{"compound": "As1 Ga1 O1 Sr1", "space_group": "#186", "method": "r2SCAN", "net magnetic moment μ [μ_B/atom]": 0.00}
{"compound": "ordered K0.5Li0.5F", "space_group": "#129", "method": "r2SCAN", "ρ [g/cm^3]": 2.66, "E_compound − E_competing phases [meV/atom]": 7, "energy of cohesion [eV/atom]": 4.09}